Calculated properties

* Sn for Ge in plane 1 (site 4, with 3 Ti, 2 Ge and 1 Si as neighbours) at a contact of amorphous Ti0.50(Si,Ge)0.50 on Si0.5Ge0.5, sample 9: r²SCAN (our DFT code, on VASP's structure, spin orbit: False) bulk-to-site segregation energy -0.106 eV, change in electron Schottky barrier height 0.100 eV
* Al/V/Ru(0001) surface (one Al layer) with adsorbed oxygen: PET-MAD (a learned potential) adsorption energy of atomic oxygen at 1/4 monolayer coverage -5.18 eV, differential adsorption energy of oxygen on going from 1/4 to 1/2 monolayer -5.16 eV, O adsorption energy (θ = 1/2 → 1 ML) -5.64 eV, perpendicular stretch frequency ν_⊥ of O adatoms at 1/4 ML 415 1/cm